formula	symmetry	system	theory	remark	result
Zn$_2$CdMgTe$_4$	R3m	(11$\bar{2}$0)-oriented surface, 8.8 Å film	HSE06	-	electron affinity 3.26 eV
CrIr2Rh	I-4m2	(100) surface, 3.8 Å film	r²SCAN	doubtful	density of states within about 0.2 eV of the Fermi level 1.234 states/eV per atom; spin polarisation near the Fermi level 38.57 %; largest spin moment on one atom 3.623 μB
AlRhRuSi	F$\bar{4}$3m	neutral V$_{Al}$ center, 32-atom cell	r²SCAN	-	density of states within about 0.4 eV of the Fermi level 0.151 states/eV per atom
Ba2Ir3O8	C2/m	neutral Ba vacancy, 26-atom cell, from the pure elements	r²SCAN	doubtful	defect formation energy 6.28 eV
InPt$_5$	-	thin (010)-oriented layer, about 8 Å thick ({110} on the underlying cubic axes), with Pd for the outermost Pt	HSE06	-	work function 4.74 eV
Bi$_2$ZnSc$_6$	P$\bar{6}$2m	(10$\bar{1}$0)-oriented surface, 13.5 Å film	r²SCAN+D3(BJ)-ATM+SOC	-	work function 3.38 eV
GaZr$_3$N$_2$	P6$_3$/mmc	P$_{N}$ center, 1 in 12	r²SCAN+SOC	-	density of states within about 0.4 eV of the Fermi level 0.401 states/eV per atom
TiCu2Al	Fm-3m	Mn substituting for Ti, 1 in 8	HSE06	doubtful: it includes the strain energy of another functional's geometry	substitution energy 0.45 eV
Cu$_2$Pd$_7$	C2/m	-	HSE06	-	theoretical band gap 0.00 eV
Co8Pt3	C2/m	-	GGA-PBEsol	-	density of states within about 0.4 eV of the Fermi level 1.123 states/eV per atom; spin polarisation near the Fermi level -55.00 %; shear modulus (Hill average) 107.2 GPa; Young's modulus (Hill average) 280.7 GPa; largest spin moment on one atom 1.754 μB; Poisson's ratio (Hill average) 0.309
Sn2TiO4	P42/mbc	Ge substituting for Ti, 1 in 4	SevenNet-l3i5+D3(BJ) (machine-learned potential)	-	substitution energy 4.06 eV
LaSeCl	Pnma	(100)-oriented surface, 7.5 Å film	GGA-PBEsol	-	surface energy 0.70 J/m2